Calculated properties

When LaAlSeS (Pm) is calculated with PET-OMAD-S (machine-learned potential), the Voigt–Reuss–Hill shear modulus is 30.45 GPa, the Young's modulus E in the Hill approximation is 78.22 GPa, the VRH Poisson's ratio is 0.284, the longitudinal wave speed cL in a polycrystal is 4.512 km/s, the transverse elastic wave velocity in the polycrystal is 2.477 km/s and the ΘD (elastic) is 288.4 K.
We ran PET-MAD-S 1.6 (machine-learned potential) on Sc2HfO5 (Cmcm) and found that its Voigt–Reuss–Hill shear modulus is 68.89 GPa, its Young's modulus E in the Hill approximation is 181.1 GPa, its VRH Poisson's ratio is 0.315, its longitudinal wave speed cL in a polycrystal is 6.873 km/s, its transverse elastic wave velocity in the polycrystal is 3.574 km/s and its ΘD (elastic) is 501.2 K.